Calculated properties

According to DFT-PBEsol, scandium sesquisulfide (R-3) (P = 1.5 GPa) has a lowest optical-branch frequency at the BZ center (negative for an imaginary mode) of 123.8 cm⁻¹, an average high-frequency dielectric constant of 8.429, a directionally averaged long-wavelength refractive index of 2.903 and an optical anisotropy Δn (ne − no) of -0.127.

According to DFT-PBEsol, Ge₂Si₂TiV (F222) has an electronic DOS in a window of about ±0.2 eV centered on the Fermi energy of 0.352 states/eV per atom, a Hill shear modulus of 115.5 GPa, an isotropic Young's modulus in the Voigt–Reuss–Hill (VRH) scheme of 276.6 GPa, a free-carrier plasma energy averaged over all directions of 3.768 eV, a (ρλ)_avg over directions of 19.22 10⁻¹⁶ Ω m² and a Hill-averaged Poisson ratio of 0.197.